Simulation summary

r2SCAN+rVV10 predicts that NaPF6 (space group Fm-3m) has a magnetic moment per atom of 0.0 μB/atom.

r2SCAN+rVV10 predicts that RbSbS3 (space group P21) has a crystal density of 3.44 g cm⁻³, a decomposition energy ΔEd (compound minus competing phases) of 40 meV atom⁻¹ and an E_coh of 3.23 eV per atom.

r²SCAN predicts that MgBeSe2 (space group I-42d) has a shear modulus of elasticity of 30 GPa and a tensile modulus of 78 GPa.

AFQMC on cohesion (against r2SCAN) gives SrCuSeF (space group P4/nmm) an auxiliary-field quantum Monte Carlo correction to the cohesive energy of -0.11 eV per atom.

HSE gives Ba2LaCu2TaO8 (space group P4/mmm) a calculated E_gap of 2.6 eV.

r²SCAN gives the (112) surface of Fe3Ni4Al (space group I4/mmm) an E_vac − EF of 4.4 eV.

r2SCAN+rVV10 predicts that CCl2F2 (space group Fdd2) has an average volume per atom of 19 Å^3/atom.

r²SCAN gives ordered YTe0.5S0.5 (space group R3m) a crystal density of 5.60 g cm⁻³, a decomposition energy ΔEd (compound minus competing phases) of 15 meV atom⁻¹, an E_coh of 5.30 eV per atom and a DOS at EF of 0.09 per eV per atom.

r2SCAN+DMFT at 600 K with a fixed double counting predicts that MnFe2Co3 (space group P4/mmm) has a minimum of the magnetic-ion character at the VBM and at the CBM (DMFT, 0 if gapless or if the gap is set by a wide band) of 0.00 %.

r2SCAN+U gives Ni6O7 (space group P-1) a bulk modulus B of 177 GPa.

r²SCAN gives the (131) surface of Zr5NbC6 (space group C2/m) an E_vac − EF of 3.7 eV.

r²SCAN gives the (001) surface of GdFeAl4 (space group Pmma) an E_vac − EF of 3.7 eV.

r²SCAN gives Mn12Ge5 (space group I4/m) a magnetic moment per atom of 0.9 μB/atom.

r²SCAN gives DyTi2Ga4 (space group I4/mmm) (remark: 4f moments left out) a magnetic moment per atom of 0.0 μB/atom.

r²SCAN predicts that the (011) surface of Fe5Co6Ge (space group Immm) has a surface energy per unit area of 2.5 J m⁻².

the RPA on formation and cohesion (on r2SCAN's orbitals) predicts that spinel CuInSnS4 (space group Imma) has a RPA atomization energy per atom of 3.47 eV per atom.

r²SCAN predicts that the (111) surface of Pt5InSi (space group P4/mmm) has a surface energy per unit area of 1.7 J m⁻².

r2SCAN+rVV10 predicts that anti-K2NiF4-type K4OBr2 has a bulk modulus B of 20 GPa.

r²SCAN gives the (101) surface of SrAlH5 (space group Pbcm) a surface energy per unit area of 0.4 J m⁻².

r²SCAN predicts that the (130) surface of Fe3Al2Si4 (space group Cmcm) (no spin) has a surface energy per unit area of 2.2 J m⁻².

r²SCAN predicts that Ti9C2N4 (space group P-3c1) has a calculated E_gap of 0.0 eV.

r2SCAN+rVV10 predicts that CsPOS2 (space group Immm) has a crystal density of 2.84 g cm⁻³, a decomposition energy ΔEd (compound minus competing phases) of 42 meV atom⁻¹ and an E_coh of 4.02 eV per atom.

HSE predicts that SrLa3MgAlO8 (space group Amm2) has an E (HSE06) of 227 GPa, a shear modulus of elasticity of 90.3 GPa and an elastic bulk modulus of 153 GPa.

r²SCAN predicts that the (01-12) surface of Cr3NbS8 (space group R-3m) has a surface energy per unit area of 0.3 J m⁻².